First-principles data

c-Si, C_i–B_Si pair, charge 0, spin 1/2, about C2v symmetry, nucleus: Si with 4 Si at 2.34 to 2.36 Å, 3.37 Å from the atom with the most spin, mean of 4 alike by HSE06 (remark: the isotropic part lacks core polarization) => ²⁹Si A-tensor principal component of least magnitude -27.1 MHz, intermediate-magnitude principal value of the ²⁹Si hyperfine tensor -27.9 MHz, ²⁹Si HF tensor principal value A_ii (largest in magnitude) -36.5 MHz